Calculated properties

In2GeSiO7 [Cm, no. 8] | MACE-MPA-0 (machine-learned potential) (remark: without LO-TO splitting) | highest phonon wavenumber at q = 0 (without LO–TO splitting) 1009 cm⁻¹